Computed values

Within HSE06 hybrid DFT, a Br-on-I substitution (2-fold site) in tetragonal CaCs2I4 in I4/mmm, no. 139 (1 in 20) is found to have a calculated widest gap near the Fermi level of 4.797 eV and a calculated gap between filled and empty levels of 4.797 eV.